DFT results

[r²SCAN] D023 titanium trialuminide: plasma energy = 4.0 eV, root mean square Fermi speed = 0.54 ×10⁶ m/s, states of both spins at Fermi level = 0.31 per eV per atom, electron phonon coupling lambda = 0.15, transport electron phonon coupling = 0.17, phonon energy below which half of the transport coupling lies = 32 meV